Relaxed structures from a DFT study of interstitial Ag at the perfect screw dislocation in Ge (Fd-3m)

They can include metastable forms and reference structures, such as a clean host or a free molecule. Learned potentials proposed many of the starting structures, and made any amorphous part.

The defect in the dipole's cell (AgGe576, charge +1), relaxed in r2SCAN:
577
Lattice="21.2816 -19.7002 2.0054 20.7081 19.7002 -2.014 0 0 16.0607" pbc="T T T"
Ge 30.172 10.255 -1.003
Ge 27.836 9.49 -0.772
Ge 13.868 6.9 -0.663
Ge 13.874 9.358 -0.73
Ge 25.519 6.199 -0.559
Ge 16.191 10.201 -0.585
Ge 23.175 10.288 -0.567
Ge 16.193 12.661 -0.551
Ge 25.487 13.593 -0.609
Ge 18.553 6.139 -0.489
Ge 20.867 6.984 -0.479
Ge 20.857 9.444 -0.523
Ge 23.167 12.749 -0.515
Ge 18.506 13.505 -0.472
Ge 18.585 3.682 -0.343
Ge 18.485 15.963 -0.333
Ge 20.788 16.822 -0.31
Ge 14.189 -0.474 0.048
Ge 16.446 0.381 -0.034
Ge 40.834 0.408 0.003
Ge 20.723 19.277 -0.05
Ge 5.837 0.471 0.085
Ge 30.048 0.559 0.308
Ge 25.741 -3.67 0.412
Ge 14.114 -2.937 0.374
Ge 5.714 2.919 0.374
Ge 36.081 3.63 0.404
Ge 33.767 2.765 0.533
Ge 28.059 -2.826 0.558
Ge 8.047 3.667 0.63
Ge 11.826 -6.294 0.748
Ge 11.835 -3.874 0.668
Ge 8.045 6.146 0.733
Ge 30.465 -6.986 0.873
Ge 31.35 6.976 0.878
Ge 10.361 9.411 1.011
Ge 31.359 9.437 0.952
Ge 9.473 -6.984 1.084
Ge 10.36 6.945 1.091
Ge 32.793 -6.22 1.226
Ge 28.997 6.283 1.212
Ge 12.701 10.172 1.237
Ge 32.812 -3.759 1.322
Ge 28.986 3.861 1.286
Ge 26.673 10.301 1.284
Ge 26.673 12.766 1.347
Ge 7.064 -2.774 1.44
Ge 12.753 2.799 1.405
Ge 15.051 6.108 1.398
Ge 17.364 9.4 1.441
Ge 24.349 9.476 1.423
Ge 15.019 13.47 1.446
Ge 22.038 6.171 1.538
Ge 17.371 6.941 1.492
Ge 24.352 7.016 1.457
Ge 19.68 10.243 1.485
Ge 19.671 12.701 1.531
Ge 21.984 13.546 1.52
Ge 4.749 -3.64 1.562
Ge 35.126 -2.951 1.588
Ge 26.709 2.92 1.589
Ge 15.071 3.646 1.551
Ge 10.754 -0.566 1.674
Ge 19.757 2.859 1.702
Ge 22.062 3.712 1.678
Ge 21.952 16.003 1.667
Ge 35.064 -0.5 1.889
Ge 26.63 0.456 1.922
Ge 17.532 -0.453 2.038
Ge 24.371 -0.399 1.998
Ge 2.295 0.439 1.992
Ge 12.971 0.37 1.964
Ge 19.829 0.405 1.986
Ge 37.358 0.377 1.988
Ge 6.972 -0.34 2.116
Ge 20.048 -16.838 2.275
Ge 22.352 -15.982 2.297
Ge 22.231 -3.7 2.304
Ge 17.591 -2.91 2.279
Ge 24.536 -2.845 2.348
Ge 22.323 -13.524 2.434
Ge 19.952 -7.001 2.44
Ge 22.266 -6.157 2.45
Ge 15.285 -3.754 2.384
Ge 37.272 2.826 2.354
Ge 4.545 3.739 2.389
Ge 17.66 -12.762 2.478
Ge 24.637 -12.686 2.511
Ge 17.648 -10.301 2.529
Ge 24.633 -10.226 2.545
Ge 19.966 -9.46 2.485
Ge 15.3 -6.211 2.524
Ge 15.34 -13.603 2.571
Ge 26.953 -6.927 2.619
Ge 10.625 -2.891 2.615
Ge 12.985 -9.494 2.736
Ge 26.95 -9.385 2.685
Ge 12.988 -7.044 2.742
Ge 29.306 -3.663 2.684
Ge 32.552 3.653 2.66
Ge 29.291 -6.136 2.81
Ge 9.2 3.006 2.764
Ge 32.548 6.121 2.804
Ge 30.081 0.611 2.912
Ge 9.102 0.597 3.049
Ge 30.175 10.272 3.017
Ge 33.994 -7.081 3.236
Ge 8.299 -6.127 3.163
Ge 30.203 3.018 3.206
Ge 11.549 6.112 3.171
Ge 8.315 -3.653 3.283
Ge 31.635 -2.94 3.308
Ge 11.552 3.641 3.316
Ge 27.837 7.037 3.274
Ge 13.866 9.394 3.303
Ge 27.842 9.493 3.267
Ge 13.873 6.928 3.367
Ge 16.192 10.209 3.434
Ge 23.172 10.278 3.448
Ge 25.484 13.579 3.398
Ge 18.546 6.131 3.525
Ge 25.521 6.206 3.46
Ge 20.862 6.977 3.534
Ge 20.855 9.436 3.49
Ge 16.185 12.668 3.469
Ge 23.166 12.738 3.498
Ge 18.498 13.514 3.548
Ge 36.295 -3.773 3.591
Ge 3.546 -2.837 3.634
Ge 16.262 2.819 3.618
Ge 25.535 3.748 3.586
Ge 38.598 -2.916 3.698
Ge 23.232 2.895 3.706
Ge 18.574 3.671 3.67
Ge 18.474 15.974 3.689
Ge 20.779 16.826 3.712
Ge 27.969 -0.344 3.873
Ge 38.549 -0.459 3.952
Ge 3.38 -0.394 3.989
Ge 20.995 -0.422 4.021
Ge 16.306 0.373 3.992
Ge 23.275 0.441 3.986
Ge 34.021 0.385 3.987
Ge 40.846 0.402 4
Ge 20.697 19.279 3.998
Ge 31.82 -0.599 4.1
Ge 13.988 -0.488 4.101
Ge 5.638 0.459 4.069
Ge 23.523 -16.808 4.278
Ge 18.874 -16.023 4.319
Ge 18.761 -3.731 4.304
Ge 21.066 -2.876 4.279
Ge 18.789 -6.188 4.441
Ge 25.741 -3.644 4.419
Ge 14.112 -2.937 4.389
Ge 5.713 2.922 4.392
Ge 36.084 3.652 4.425
Ge 18.838 -13.563 4.462
Ge 25.807 -13.504 4.521
Ge 21.154 -12.718 4.452
Ge 21.141 -10.258 4.495
Ge 23.46 -9.417 4.536
Ge 16.475 -7.027 4.519
Ge 23.451 -6.955 4.483
Ge 28.059 -2.781 4.533
Ge 14.17 -12.781 4.626
Ge 16.481 -9.486 4.553
Ge 25.771 -6.111 4.579
Ge 11.779 -3.685 4.645
Ge 33.769 2.808 4.557
Ge 28.128 -12.691 4.695
Ge 14.166 -10.326 4.693
Ge 28.127 -10.234 4.709
Ge 11.781 -6.164 4.749
Ge 7.992 3.859 4.687
Ge 8.001 6.279 4.764
Ge 30.463 -6.994 4.887
Ge 31.358 6.963 4.879
Ge 30.456 -9.454 4.963
Ge 10.363 9.428 5.026
Ge 31.357 9.428 4.96
Ge 9.466 -6.963 5.11
Ge 10.356 6.966 5.1
Ge 32.82 -6.315 5.215
Ge 29.034 6.186 5.228
Ge 32.832 -3.898 5.281
Ge 29.024 3.719 5.304
Ge 12.69 10.214 5.283
Ge 26.66 10.314 5.301
Ge 7.075 -2.816 5.421
Ge 15.051 6.089 5.412
Ge 24.345 9.472 5.44
Ge 26.659 12.771 5.368
Ge 12.764 2.759 5.453
Ge 17.37 6.935 5.51
Ge 24.348 7.013 5.474
Ge 17.365 9.398 5.457
Ge 19.683 10.241 5.499
Ge 19.676 12.701 5.542
Ge 15.015 13.481 5.472
Ge 21.992 13.549 5.532
Ge 4.757 -3.661 5.566
Ge 35.107 -2.96 5.593
Ge 26.707 2.927 5.599
Ge 15.08 3.622 5.571
Ge 22.034 6.172 5.552
Ge 9.072 0.55 5.69
Ge 19.753 2.859 5.713
Ge 22.058 3.714 5.689
Ge 21.964 16.009 5.676
Ge 35.178 -0.502 5.926
Ge 26.805 0.477 5.885
Ge 17.536 -0.456 6.003
Ge 6.857 -0.388 5.981
Ge 24.492 -0.391 5.998
Ge 19.82 0.404 5.974
Ge 37.434 0.372 6.017
Ge 12.852 0.325 6.13
Ge 2.29 0.437 6.062
Ge 20.05 -16.844 6.287
Ge 22.355 -15.993 6.31
Ge 22.245 -3.689 6.322
Ge 17.586 -2.91 6.285
Ge 22.327 -13.534 6.448
Ge 15.282 -3.758 6.402
Ge 24.558 -2.836 6.371
Ge 37.278 2.819 6.363
Ge 4.542 3.74 6.402
Ge 17.664 -12.751 6.495
Ge 24.642 -12.692 6.526
Ge 17.653 -10.291 6.546
Ge 19.97 -9.451 6.503
Ge 19.959 -6.993 6.459
Ge 15.301 -6.215 6.53
Ge 22.276 -6.148 6.467
Ge 15.346 -13.588 6.595
Ge 24.631 -10.234 6.559
Ge 26.945 -6.956 6.626
Ge 9.202 2.874 6.631
Ge 12.98 -9.49 6.719
Ge 26.957 -9.421 6.692
Ge 12.979 -7.031 6.705
Ge 29.259 -3.672 6.663
Ge 31.697 -0.629 6.68
Ge 32.539 3.661 6.691
Ge 29.268 -6.141 6.816
Ge 10.627 -3.02 6.779
Ge 32.533 6.132 6.824
Ge 30.173 10.254 7.027
Ge 10.725 -0.611 7.064
Ge 8.278 -6.125 7.189
Ge 31.606 -3.019 7.179
Ge 11.529 6.108 7.177
Ge 33.973 -7.024 7.298
Ge 8.276 -3.656 7.333
Ge 30.213 2.956 7.305
Ge 11.512 3.635 7.299
Ge 27.836 7.03 7.254
Ge 13.872 9.363 7.304
Ge 27.839 9.481 7.26
Ge 13.867 6.904 7.37
Ge 16.189 10.205 7.447
Ge 25.489 13.591 7.424
Ge 18.555 6.138 7.542
Ge 25.523 6.197 7.47
Ge 20.859 9.442 7.508
Ge 23.176 10.286 7.464
Ge 16.189 12.666 7.481
Ge 23.169 12.747 7.517
Ge 36.277 -3.763 7.603
Ge 3.568 -2.84 7.639
Ge 16.282 2.825 7.644
Ge 25.535 3.739 7.607
Ge 20.869 6.983 7.553
Ge 18.504 13.507 7.559
Ge 38.581 -2.911 7.724
Ge 23.228 2.892 7.714
Ge 18.587 3.681 7.689
Ge 18.479 15.965 7.695
Ge 20.784 16.823 7.719
Ge 33.784 0.318 7.859
Ge 30.018 0.591 7.919
Ge 38.522 -0.458 8.014
Ge 3.522 -0.392 8.011
Ge 20.983 -0.421 8.015
Ge 27.824 -0.402 8.018
Ge 16.447 0.379 7.999
Ge 23.285 0.437 7.963
Ge 40.807 0.406 8.041
Ge 20.717 19.278 7.978
Ge 14.19 -0.474 8.08
Ge 5.84 0.472 8.117
Ge 23.516 -16.805 8.305
Ge 18.874 -16.022 8.331
Ge 18.756 -3.725 8.315
Ge 21.063 -2.875 8.291
Ge 25.748 -3.664 8.44
Ge 14.115 -2.937 8.405
Ge 5.715 2.92 8.405
Ge 36.07 3.624 8.429
Ge 18.84 -13.564 8.475
Ge 25.81 -13.501 8.546
Ge 21.154 -12.72 8.463
Ge 21.143 -10.261 8.508
Ge 16.466 -7.026 8.535
Ge 23.45 -6.96 8.499
Ge 18.782 -6.184 8.455
Ge 14.156 -12.764 8.642
Ge 16.476 -9.485 8.569
Ge 23.46 -9.42 8.55
Ge 25.771 -6.126 8.592
Ge 28.073 -2.824 8.58
Ge 33.749 2.756 8.553
Ge 14.149 -10.298 8.706
Ge 11.836 -3.875 8.699
Ge 8.048 3.67 8.66
Ge 28.123 -12.666 8.763
Ge 28.124 -10.212 8.755
Ge 11.826 -6.294 8.778
Ge 8.046 6.15 8.763
Ge 30.454 -6.97 8.898
Ge 31.353 6.97 8.907
Ge 30.461 -9.44 8.981
Ge 10.36 9.419 9.038
Ge 31.358 9.433 8.982
Ge 9.473 -6.985 9.115
Ge 10.361 6.951 9.12
Ge 29.004 6.262 9.242
Ge 32.762 -6.156 9.253
Ge 32.764 -3.656 9.345
Ge 28.991 3.831 9.31
Ge 12.694 10.198 9.26
Ge 26.677 10.292 9.316
Ge 12.754 2.798 9.434
Ge 15.052 6.106 9.426
Ge 26.675 12.76 9.378
Ge 7.066 -2.775 9.47
Ge 17.372 6.941 9.522
Ge 24.356 7.013 9.488
Ge 17.364 9.401 9.47
Ge 24.351 9.473 9.454
Ge 19.681 10.243 9.514
Ge 15.013 13.485 9.474
Ge 21.985 13.546 9.549
Ge 4.752 -3.641 9.594
Ge 35.106 -2.938 9.618
Ag 31.595 -0.471 9.645
Ge 26.707 2.921 9.619
Ge 15.072 3.644 9.58
Ge 22.042 6.169 9.568
Ge 19.672 12.701 9.559
Ge 10.755 -0.567 9.705
Ge 19.76 2.857 9.732
Ge 22.066 3.709 9.708
Ge 21.953 16.003 9.693
Ge 34.949 -0.492 9.924
Ge 24.393 -0.398 10.029
Ge 2.291 0.44 10.02
Ge 12.971 0.37 9.994
Ge 19.839 0.404 10.014
Ge 37.285 0.385 10.022
Ge 26.66 0.462 9.958
Ge 17.539 -0.454 10.067
Ge 6.976 -0.34 10.146
Ge 20.04 -16.839 10.307
Ge 22.347 -15.983 10.329
Ge 22.235 -3.699 10.335
Ge 17.593 -2.91 10.309
Ge 15.286 -3.755 10.414
Ge 24.543 -2.846 10.38
Ge 37.252 2.831 10.388
Ge 4.545 3.741 10.418
Ge 22.321 -13.525 10.465
Ge 17.655 -12.766 10.507
Ge 24.636 -12.684 10.541
Ge 19.965 -9.461 10.515
Ge 19.953 -7 10.47
Ge 22.268 -6.157 10.481
Ge 15.332 -13.606 10.599
Ge 17.646 -10.303 10.559
Ge 24.633 -10.223 10.575
Ge 15.3 -6.212 10.554
Ge 10.625 -2.892 10.645
Ge 26.951 -9.379 10.716
Ge 26.953 -6.919 10.652
Ge 29.309 -3.643 10.724
Ge 32.555 3.639 10.698
Ge 12.985 -9.496 10.766
Ge 12.987 -7.045 10.772
Ge 29.292 -6.123 10.845
Ge 9.201 3.007 10.794
Ge 32.544 6.112 10.836
Ge 30.176 10.266 11.048
Ge 9.104 0.597 11.079
Ge 8.3 -6.129 11.194
Ge 11.55 6.113 11.199
Ge 33.979 -7.044 11.255
Ge 8.316 -3.655 11.314
Ge 30.199 3.036 11.257
Ge 11.553 3.642 11.344
Ge 27.846 7.016 11.312
Ge 13.866 9.397 11.32
Ge 27.846 9.478 11.299
Ge 31.603 -2.827 11.408
Ge 30.039 0.63 11.367
Ge 13.873 6.931 11.389
Ge 25.484 13.579 11.426
Ge 25.523 6.202 11.493
Ge 20.855 9.435 11.519
Ge 16.191 10.213 11.46
Ge 23.172 10.278 11.477
Ge 16.185 12.672 11.492
Ge 23.166 12.738 11.527
Ge 36.286 -3.755 11.623
Ge 16.263 2.817 11.647
Ge 25.539 3.744 11.624
Ge 18.547 6.13 11.554
Ge 20.862 6.976 11.563
Ge 18.499 13.515 11.573
Ge 38.593 -2.911 11.725
Ge 3.547 -2.837 11.662
Ge 23.234 2.892 11.738
Ge 18.575 3.67 11.699
Ge 18.477 15.975 11.713
Ge 20.781 16.827 11.737
Ge 38.527 -0.454 11.97
Ge 3.382 -0.393 12.014
Ge 21.003 -0.423 12.05
Ge 27.897 -0.386 11.969
Ge 16.308 0.371 12.019
Ge 23.287 0.438 12.019
Ge 40.833 0.404 12.019
Ge 20.7 19.281 12.014
Ge 13.989 -0.49 12.129
Ge 33.954 0.385 12.094
Ge 5.639 0.459 12.096
Ge 23.522 -16.807 12.308
Ge 18.862 -16.026 12.349
Ge 18.761 -3.732 12.334
Ge 21.067 -2.877 12.31
Ge 14.112 -2.938 12.418
Ge 5.713 2.922 12.421
Ge 18.831 -13.566 12.493
Ge 21.149 -12.722 12.482
Ge 21.138 -10.261 12.525
Ge 16.473 -7.029 12.549
Ge 23.446 -6.96 12.515
Ge 18.788 -6.19 12.471
Ge 25.728 -3.657 12.459
Ge 36.073 3.653 12.465
Ge 25.808 -13.502 12.551
Ge 16.479 -9.489 12.583
Ge 23.457 -9.421 12.567
Ge 25.765 -6.12 12.614
Ge 28.049 -2.816 12.59
Ge 31.756 -0.541 12.601
Ge 33.754 2.814 12.618
Ge 14.166 -12.787 12.658
Ge 28.129 -12.687 12.725
Ge 14.163 -10.33 12.724
Ge 28.129 -10.229 12.739
Ge 11.779 -3.687 12.675
Ge 7.992 3.858 12.715
Ge 11.781 -6.167 12.78
Ge 8.001 6.278 12.793
Ge 30.468 -6.985 12.92
Ge 31.357 6.952 12.917
Ge 30.459 -9.447 12.993
Ge 31.357 9.42 12.992
Ge 9.466 -6.967 13.141
Ge 10.357 6.965 13.128
Ge 10.365 9.426 13.054
Ge 32.821 -6.287 13.248
Ge 32.851 -3.86 13.335
Ge 29.036 6.171 13.281
Ge 12.696 10.203 13.302
Ge 26.659 10.314 13.327
Ge 29.029 3.696 13.389
Ge 15.05 6.09 13.437
Ge 26.658 12.771 13.396
Ge 7.075 -2.816 13.45
Ge 12.764 2.76 13.481
Ge 17.37 6.936 13.537
Ge 24.347 7.013 13.505
Ge 17.364 9.398 13.483
Ge 24.344 9.473 13.47
Ge 19.683 10.242 13.527
Ge 15.021 13.479 13.498
Ge 4.756 -3.661 13.594
Ge 35.127 -2.93 13.639
Ge 26.704 2.922 13.641
Ge 15.08 3.623 13.598
Ge 22.033 6.172 13.581
Ge 19.675 12.702 13.569
Ge 21.991 13.55 13.56
Ge 9.071 0.55 13.72
Ge 19.752 2.859 13.743
Ge 22.058 3.714 13.719
Ge 21.963 16.01 13.705
Ge 17.535 -0.456 14.031
Ge 35.206 -0.471 13.982
Ge 6.856 -0.388 14.01
Ge 19.818 0.403 14
Ge 26.779 0.474 13.969
Ge 24.476 -0.394 14.05
Ge 2.292 0.438 14.083
Ge 37.46 0.383 14.051
Ge 12.852 0.325 14.158
Ge 20.046 -16.843 14.315
Ge 22.353 -15.994 14.338
Ge 17.585 -2.91 14.315
Ge 15.281 -3.76 14.432
Ge 22.238 -3.693 14.355
Ge 24.548 -2.841 14.409
Ge 37.285 2.826 14.396
Ge 4.542 3.739 14.43
Ge 22.326 -13.534 14.477
Ge 17.661 -12.752 14.527
Ge 19.968 -9.453 14.534
Ge 19.956 -6.995 14.49
Ge 22.271 -6.152 14.499
Ge 15.342 -13.589 14.63
Ge 24.642 -12.694 14.556
Ge 17.65 -10.293 14.577
Ge 24.63 -10.236 14.59
Ge 15.3 -6.218 14.561
Ge 26.957 -9.424 14.724
Ge 12.978 -7.035 14.736
Ge 26.946 -6.96 14.661
Ge 29.269 -3.684 14.723
Ge 9.201 2.873 14.661
Ge 32.511 3.64 14.748
Ge 12.979 -9.495 14.751
Ge 10.626 -3.02 14.808
Ge 29.273 -6.151 14.856
Ge 32.526 6.116 14.864
Ge 10.724 -0.611 15.093
Ge 8.278 -6.125 15.219
Ge 31.773 -0.67 15.181
Ge 11.529 6.107 15.206
Ge 33.985 -7.041 15.316
Ge 31.628 -3.082 15.285
Ge 11.512 3.634 15.328
Ge 27.828 7.041 15.286
Ge 8.275 -3.656 15.363
Ge 30.199 2.876 15.4
Ge 36.296 -3.765 15.635
Ge 25.53 3.741 15.645
Ge 3.568 -2.839 15.667
Ge 16.28 2.827 15.674
Ge 23.223 2.893 15.747
Ge 38.597 -2.911 15.751
Ge 38.561 -0.459 16.034
Ge 3.519 -0.391 16.038
Ge 20.966 -0.423 16.047
Ge 33.901 0.327 15.961
Ge 23.261 0.437 16
Ge 27.841 -0.399 16.068
Ge 23.517 -16.805 16.332
Ge 18.751 -3.727 16.346
Ge 21.056 -2.876 16.322
Ge 18.879 -16.017 16.361
Ge 18.843 -13.561 16.505
Ge 21.156 -12.719 16.493
Ge 21.142 -10.261 16.538
Ge 23.447 -6.964 16.53
Ge 18.779 -6.186 16.486
Ge 25.809 -13.503 16.576
Ge 16.473 -9.488 16.601
Ge 23.459 -9.422 16.581
Ge 16.464 -7.029 16.566
Ge 25.767 -6.131 16.624
Ge 14.15 -12.772 16.678
Ge 14.146 -10.304 16.738
Ge 28.123 -12.67 16.793
Ge 28.124 -10.218 16.786
Ge 30.462 -9.451 17.012
